F on O's site in a stack of monoclinic HfO2(010) between TiN(001) electrodes, 2.1 Å from the electrode's outer plane at interface 1, at a site bonded to 3 Hf + 1 Ti, 9.4×10¹³ per cm²
functional: GGA-PBEsol
remark: one site in one model; includes another atom's leaving its site; includes a wider rearrangement of the stack; only its sign was checked against measurements
electron injection barrier shift (positive = EWF increase): -0.19 eV

lanthanum substituted for titanium in a stack of orthorhombic Hf<sub>0.5</sub>Zr<sub>0.5</sub>O<sub>2</sub> sandwiched between TiN(111) electrodes with 5.6 extra oxygen atoms per square nanometer, interface 1, first electrode layer from the oxide, 3 nitrogen and 3 oxygen neighbours, N = 6.3×10¹³ cm⁻²
functional: LAK
remark: one site in one model; the oxide holds a little charge at the Fermi level; only its sign was checked against measurements
electron injection barrier shift (positive = EWF increase): 0.17 eV

Al_Hf in a stack of (010)-oriented m-HfO<sub>2</sub> between (110)-oriented W electrodes, 3.0 Å from the outer electrode plane, interface 1, nearest neighbours 5 O, 9.4×10¹³ per cm²
functional: LAK
remark: one site in one model; only its sign was checked against measurements
electron injection barrier shift (positive = EWF increase): 0.05 eV

C on O's site in a stack of amorphous SiO<sub>2</sub> between Mo(110) electrodes with 1.8 more O per nm², interface 1, 1.4 Å from the electrode's outermost plane, site bonded to 2 Mo and 1 Si, 8.9×10¹³ /cm²
functional: r²SCAN
remark: one site in one model; includes a wider rearrangement of the stack; only its sign was checked against measurements
electron injection barrier shift (positive = EWF increase): 0.09 eV